DFT results

- the product complex of the gas-phase protolysis PtF6 + CH3SH → Pt(CH3S)F5 + HF, triplet: ωB97X-D3(BJ) Pt-F bond length (bond that breaks during the reaction) 3.44 Å, Mayer bond order of the Pt–F bond broken in the reaction 0.04, H-S bond length (bond that breaks during the reaction) 2.84 Å, Mayer bond order of the H–S bond broken in the reaction 0.00, Pt–S separation for the bond created by the reaction 2.31 Å, Mayer bond order (MBO) of the Pt–S bond created during the reaction 0.76